Simulation summary

MgLaPd₂Ge₂ [P-3m1] | PBEsol+DMFT | largest local d moment surviving at long times in the paramagnet: 0.019 μ_B | max. d-shell μ_inst: 0.697 μ_B | quasi-particle mass in units of the bare band mass: 1.008